DFT results

Formula	Symmetry	System	Functional	γ_surf [J/m²]
trigonal Y2ZrN3	P-3m1	(01-12) surface plane	DFT-r2SCAN	1.27
tetragonal Li4CuGa2AsS8	P-42m	(211) surface plane	r2SCAN+rVV10	0.70